InScBiSbTe₆, two-dimensional crystal by PW91 (remark: doubtful: it includes the strain energy of another functional's geometry) => formation energy per atom -0.44 eV atom⁻¹
ZrTa5C6 (P-3m1), Sc substituting for Ta (site 3 of 3), 20% Sc by PBE => average DOS within approximately ±0.4 eV of the Fermi level 0.267 states/eV per atom
CdTi (No. 129) by PBEsol => average DOS within approximately ±0.2 eV of the Fermi level 0.612 states/eV per atom, Fermi velocity averaged over the Fermi surface 3.565 10⁵ m/s
rutile-type magnesium fluoride (100), 4.7 Å thick by PBE => nearest-neighbor distance averaged over all atoms 1.934 Å, film thickness measured between the outermost atomic centers 4.261 Å, shortest interatomic distance 1.919 Å
IrCoHfSi₂ (110) (No. 67), 9.5 Å thick by PBEsol => average DOS within approximately ±0.2 eV of the Fermi level 0.602 states/eV per atom, electron spin polarization in an energy window around EF 0.46 %, maximum atom-resolved spin moment 0.205 μ_B
zirconium nitride (101̄0) (No. 194), 8.2 Å thick by PBEsol => electron work function 3.43 eV [measured: ZrN (Fm-3m): work function = 3.9 eV]
CoNiSi2 (Pmc21) by PET-OMat-S (machine-learned potential) => formation energy per atom -0.51 eV atom⁻¹
Y3GaSc6N10 (Pm) by PET-MAD-S 1.6 (machine-learned potential) => maximum zone-centre vibrational frequency of the computational cell 629.8 cm^-1, enthalpy of mixing ΔH_mix from the C2/m end members Y₂Sc₃N₅ and Ga₂Sc₃N₅ 20.78 meV/atom
ZnCdMg₂O₄ (No. 8), neutral V_O (site 2 of 8), relative to the pure elements, supercell of 32 atoms by PBE => energy of formation 3.71 eV
Al₁₀Co₃PtRh (No. 6), neutral V_Al (site 6 of 10), relative to the pure elements, supercell of 30 atoms by MACE-MPA-0 (machine-learned potential) => energy of formation 1.93 eV
WCu₂P₂Cl₂, Ta_W in a sheet, on 1 of 4 sublattice sites by PW91 (remark: doubtful) => E_vac − E_VBM 4.52 eV
BPC₂, film, in (110) orientation,, film thickness ca. 11 Å, Miller indices {112} referred to the underlying tetragonal lattice by PBEsol => electron affinity 4.67 eV
SnGeSe₄ (No. 10), two-dimensional crystal, 2-layer by PBE+D3(BJ) => energy of cleavage 0.39 J m-2
cesium telluride (001) (No. 62), 5.7 Å thick by PBEsol => surface formation energy 0.14 J m-2
CdI2-type platinum diselenide, two-dimensional crystal, 2-layer by LDA => electron affinity 4.97 eV
NbTaN (112̄0) (No. 156), 7.7 Å thick by PBEsol => electron work function 3.68 eV